First-principles data

Compound	Case	Functional	Remark	Transition level above valence band of amorphous InGa3Zn2O8 (+3/+2) [eV]
missing O atom with N added, near the boundary of amorphous HfO₂ on amorphous InGa₃Zn₂O₈	0.1 Å into the amorphous HfO2 from interface 2	HSE06 hybrid DFT	one site in one model; a metastable level; the glass itself may hold the carrier; the defect moves or rebonds away from this site; includes a wider rearrangement of the stack; this method missed its lab check	1.98